Calculations on a freestanding HfO₂ thin film with (111) orientation and 8 cation layers derived from the R3 bulk structure (indexed using lattice constants 5.1 × 5.1 × 5.1 Å, uncoated, each face named for its polarity prior to relaxation) with r2SCAN+rVV10 (remark: not checked against measurements; the film left that phase as it relaxed, and what it became depends on the search) yield a mean cation–anion bond length in cation layer 7 (numbered from the positively polarized face) of 2.117 angstrom and a mean cation–anion bond length in cation layer 8 (numbered from the positively polarized face) of 2.101 angstrom.
With r2SCAN+rVV10, we obtain for a free-standing (101) slab of polar orthorhombic (Pca21) ZrO₂ with 8 cation layers (polar c axis, coverage of 3 H₂O per 37 Å² on each face) (remark: not checked against measurements; it may have no barrier to the lower form; only metastable) a mean cation–anion bond length in cation layer 7 (numbered from the positively polarized face) of 2.145 angstrom and a mean cation–anion bond length in cation layer 8 (numbered from the positively polarized face) of 2.134 angstrom.
With r2SCAN+rVV10, we obtain for an isolated slab with 12 metal-atom layers built from bulk P42/nmc Hf₀.₅Zr₀.₅O₂ in the (110) orientation (pristine surface, alternating planes of hafnium and zirconium, indexed using lattice parameters 3.6, 3.6 and 5.2 Å) (remark: not checked against measurements; it may have no barrier to the lower form; only metastable) a mean metal–ligand bond distance ⟨d⟩ in metal layer 7 numbered from the termination with the higher vacuum level of 2.147 angstrom, a mean metal–ligand bond distance ⟨d⟩ in metal layer 8 numbered from the termination with the higher vacuum level of 2.158 angstrom, a mean metal–ligand bond distance ⟨d⟩ in metal layer 9 numbered from the termination with the higher vacuum level of 2.146 angstrom, a mean metal–ligand bond distance ⟨d⟩ in metal layer 10 numbered from the termination with the higher vacuum level of 2.135 angstrom, a mean metal–ligand bond distance ⟨d⟩ in metal layer 11 numbered from the termination with the higher vacuum level of 2.119 angstrom and a mean metal–ligand bond distance ⟨d⟩ in metal layer 12 numbered from the termination with the higher vacuum level of 2.056 angstrom.